Simulation summary

Calculations on the reaction Ru(tmm)(CO)3 → Ru(tmm)(CO)2* + CO* (Ru(tmm)(CO)3 = tricarbonyl(trimethylenemethane)ruthenium) at a full inhibitor layer of butylamine (bound by BuNH2 → C4H10N* + ½ H2; 5.6 per nm²) on bare TiN(100) (1.78 nm² cell, gas at 10 Pa) with transition-state theory on optB88-vdW//r2SCAN+rVV10 (remark: not checked against measurements; from a constrained structure, not a true saddle; its electronic state is in doubt; the final products' energy is unknown; with estimated vibrations) yield a log10 of the net rate per site in s⁻¹, ignoring competing reactions (150 °C) of -46.3, a log10 of the net rate per site in s⁻¹, ignoring competing reactions (250 °C) of -37.9 and a log10 of the net rate per site in s⁻¹, ignoring competing reactions (350 °C) of -32.2.
With transition-state theory on HSE06-D3(BJ)//r2SCAN+rVV10, we obtain for the reaction SiH2I2 → SiH2I* + I* on a-Si3N4 with 4.3 NH2/nm² and 4.3 NH/nm² (1.16 nm² cell, gas at 10 Pa) (remark: r2SCAN+rVV10 missed its lab check on sticking probabilities; its edge-sharing tetrahedra may be unusually reactive; one patch of a glass that a learned potential made; the adsorbed molecule has a nearly broken bond; the product can fall back, so it assumes a further step that takes 1 s; the slab has a lower form; with estimated vibrations) a log10 of the net rate per site in s⁻¹, ignoring competing reactions (150 °C) of -0.4, a log10 of the net rate per site in s⁻¹, ignoring competing reactions (250 °C) of -2.1, a log10 of the net rate per site in s⁻¹, ignoring competing reactions (350 °C) of -4.2 and a log10 of the net rate per site in s⁻¹, ignoring competing reactions (450 °C) of -5.7.